CuZrSi(001) (space group #62), 7.2 Å film by MACE-MPA-0 (machine-learned potential) -> surface energy γ 1.9 J m-2